DFT results

We ran vdW-DF2 on naquite (FeSi) (ε_[111] = -4.5%, uniaxial) and found that its softest optical mode frequency at q = 0 (negative if unstable) is 198.9 cm^-1. When PdSi (space group #198) (lattice fixed to that of CoSi) is calculated with PBE, the density of states within about 0.2 eV of the Fermi energy is 0.305 states/eV per atom. We ran BLYP on W₂MoN₃ (space group #38) (+3% (010) biaxial strain) and found that its density of states within about 0.2 eV of the Fermi energy is 0.635 states/eV per atom, its strain energy is 38.23 meV/atom and its average in-plane stress (σ_xx + σ_yy)/2 (tensile > 0) is 17.69 GPa. We ran LDA on Pb₄SSe₂Te (space group #47) (remark: without LO-TO splitting) and found that its highest optical phonon frequency at Γ is 180 cm^-1. We ran PBE+U on TmGdFe₈B₂ (space group #191) and found that its unit-cell edge length a is 5.053 Å and its cell length c is 7.041 Å. When Ag2CuHgAs2S6 (space group P1) is calculated with PET-OMat-S (machine-learned potential), the enthalpy of formation is -0.11 eV per atom. When InGa₃AlN₅ (space group #8) (ε_[100] = +3%, uniaxial) is calculated with PBE, the electron effective mass m* is 0.13 m_e. We ran PBEsol on Ba2LaAg3O6 (space group P4/mmm) (remark: doubtful) and found that its density of states within about 0.4 eV of the Fermi energy is 0.132 states/eV per atom. We ran PET-MAD-S 1.6 (machine-learned potential) on LaB₂ (space group #191) (+3% (112̄0) biaxial strain) and found that its softest optical mode frequency at q = 0 (negative if unstable) is 213.8 cm^-1. When Ag₆CuVF₁₂ (space group #148) is calculated with PBE+U, the cell volume per atom is 15.7 Å³/atom. When hexagonal Ag₂O (+3% (0001) biaxial strain) is calculated with PET-MAD-S 1.6 (machine-learned potential), the softest optical mode frequency at q = 0 (negative if unstable) is 122.1 cm^-1. We ran r2SCAN on WP (space group #109) and found that its B_0 is 253 GPa. We ran PBE on KCa₄AsO₃ (space group #187) (-1% (101̄0) biaxial strain) and found that its electron effective mass m* is 0.39 m_e. When Li₇BiO₆ (space group #146) (lattice fixed to that of Li₇NbO₆) is calculated with PBEsol, the Voigt–Reuss–Hill shear modulus is 55.64 GPa, the E_Hill is 143.4 GPa, the C11 is 174.1 GPa, the C12 is 77.25 GPa and the C13 is 82.73 GPa. We ran PBEsol on Sr₂HfRuO₆ (space group #87) (-1% (001) biaxial strain) and found that its strain along the (001) plane normal is 0.580 %. When MnNiP (space group P-62m) (-0.8% biaxial strain in the (11-20) plane) is calculated with PBE, the density of states within about 0.2 eV of the Fermi energy is 0.618 states/eV per atom, the spin polarization ratio near the Fermi energy is -59.47 % and the highest spin moment of any atom is 2.553 Bohr magnetons.